Simulation summary

PtSe2, sheet, -0.5% uniaxial strain in its plane, at right angles to a shortest lattice vector by HSEsol => IP 6.16 eV